DFT results

- 4H-SiC (P63mc), Al on Si's site next to Al on Si's site, 4H polytype, charge -1, spin 1/2, on the hexagonal site of Si and the hexagonal site of Si, about Cs symmetry, nucleus: C with 3 Si at 1.85 to 1.87 Å and 1 Al at 2.01 Å, 3.14 Å from the atom with the most spin, mean of 2 alike: hybrid DFT (HSE06) ¹³C isotropic hyperfine parameter a_iso 18.5 MHz, dipolar ¹³C hyperfine coupling constant T (A∥ = a_iso + 2T) 16.3 MHz, net spin within the atom's Voronoi cell 0.155 electrons, spin-up minus spin-down s occupation in the atom's PAW sphere 0.005 electrons, l = 1 component of the spin population in the atom's PAW sphere 0.091 electrons
- C (Fd3̄m), Cr_C defect, charge 0, spin 1, about Td symmetry, nucleus: C with 4 C at 1.50 to 1.56 Å, 2.57 Å from the atom with the most spin, mean of 12 alike: PBEsol on HSE06 geometries ¹³C isotropic hyperfine parameter a_iso 15.3 MHz, dipolar ¹³C hyperfine coupling constant T (A∥ = a_iso + 2T) 1.60 MHz, net spin within the atom's Voronoi cell 0.017 electrons